Compound, Symmetry, System, Functional, Remark, log10 of the vacancy-to-host-atom ratio at which half of the iodine is trapped at 100 °C, log10 of the vacancy-to-host-atom ratio at which half of the iodine is trapped at 400 °C, log10 of the vacancy-to-host-atom ratio at which half of the iodine is trapped at 800 °C
elemental rhodium, "Fm-3m, cubic", bound vacancy–iodine pair, PBEsol on rescaled r2SCAN geometries, "not checked against measurements; the small cell strains the interstitial, raising its energy", -116.0, -64.3, -40.2